Within Boltzmann equation in r²SCAN+U, Mg6VO7 (space group R-3, rhombohedral) (temperature: 300, grain: 20) is found to have an average phonon linewidth-to-frequency ratio at 300 K from the Boltzmann transport equation with r2SCAN+U of 0.69 %.
the (102) Na6Cd9TiSn2O18 surface (space group C2, monoclinic) was studied in r2SCAN meta-GGA, where its E_vac − E_VBM equals 4.91 eV.